First-principles data

optB88-vdW//rev-vdW-DF2 gives the reaction HCOOH* → HCO* + OH* on Mo(110) precovered with 8.9 Cl per nm² (1.12 nm² cell) (remark: the same calculation in rev-vdW-DF2 missed its lab check on clean surfaces' barriers; the layer rearranges into a higher form than its reference, and a lower one may exist) an activation energy from the adsorbed reactant of 1.02 eV, a reverse activation barrier from the separately adsorbed products of 1.60 eV and an Ea,app (from the gas-phase reactant) of 0.71 eV.

r2SCAN+rVV10//rev-vdW-DF2 predicts that CF₃CHO* dissociation to CF₃CO* + H* at the (111) surface of iridium (remark: the same calculation in rev-vdW-DF2 missed its lab check; the saddle is mainly another motion than the bond's breaking) has an activation energy from the adsorbed reactant of 0.22 eV and an Ea,app (from the gas-phase reactant) of -1.28 eV.

optB88-vdW//rev-vdW-DF2 predicts that the reaction CH2NH2* → CH2* + NH2* on Si-terminated NiSi2(111) (remark: the same calculation in rev-vdW-DF2 missed its lab check) has an activation energy from the adsorbed reactant of 0.91 eV.

rev-vdW-DF2 gives CHNH* dissociation into CH* and NH* on W(110) (remark: this method missed its lab check) an activation energy from the adsorbed reactant of 0.51 eV.

optB88-vdW//rev-vdW-DF2 predicts that the reaction CH3OH* → CH3O* + H* on Si-terminated C54-TiSi2(111) (remark: the same calculation in rev-vdW-DF2 missed its lab check) has an activation energy from the adsorbed reactant of 0.44 eV and an Ea,app (from the gas-phase reactant) of -0.06 eV.

r2SCAN+rVV10//rev-vdW-DF2 predicts that CH₃CCHC* dissociation to CH₂CCHC* + H* at the (101̄1) surface of ruthenium (remark: the same calculation in rev-vdW-DF2 missed its lab check) has an activation energy from the adsorbed reactant of 0.44 eV.

optB88-vdW//rev-vdW-DF2 gives the reaction tmm* → CH2C(CH)CH2* + H* on Mo/N-terminated β-Mo2N(001) (tmm: trimethylenemethane) (remark: the same calculation in rev-vdW-DF2 missed its lab check; the program warned about an electronic state) an activation energy from the adsorbed reactant of 0.67 eV.

rev-vdW-DF2 gives the reaction Ti(CH3CH(CH3)O)4* → Ti(CH3CH(CH3)O)3(CH3C(CH3)O)* + H* on Al-terminated Al3Ti(110) precovered with 5.9 CH3 per nm² (1.87 nm² cell) (remark: this method missed its lab check on clean surfaces' barriers; an adsorbed state may be short-lived; the barrier may be too low, as DFT didn't follow the whole path) an activation energy from the adsorbed reactant of 1.65 eV.

RPBE//rev-vdW-DF2 gives the reaction cyclo[CH2CH2CHCHCH]* → CpH* + H* on Si-terminated tetragonal MoSi2(112) (remark: the surface itself rearranges) an activation energy from the adsorbed reactant of 0.89 eV.

optB88-vdW//rev-vdW-DF2 predicts that the reaction iPr-dad* → 2 CH3CH(CH3)NCH* on Ni(111) (iPr-dad: 1,4-diisopropyl-1,4-diazabutadiene) (remark: the same calculation in rev-vdW-DF2 missed its lab check) has an activation energy from the adsorbed reactant of 0.51 eV and an Ea,app (from the gas-phase reactant) of -2.14 eV.

optB88-vdW//rev-vdW-DF2 predicts that the reaction CH3CHCH3* → CH3CCH3* + H* on Ni/Si-terminated NiSi(111) (remark: the same calculation in rev-vdW-DF2 missed its lab check; the barrier may be too low, as DFT didn't follow the whole path) has an activation energy from the adsorbed reactant of 1.53 eV.

rev-vdW-DF2 gives the elementary step Al(C₂H₅)F₂* → Al(C₂H₅)F* + F* at the Al/Co-terminated (110) surface of CoAl (remark: this method missed its lab check) an activation energy from the adsorbed reactant of 0.59 eV and an Ea,app (from the gas-phase reactant) of -1.17 eV.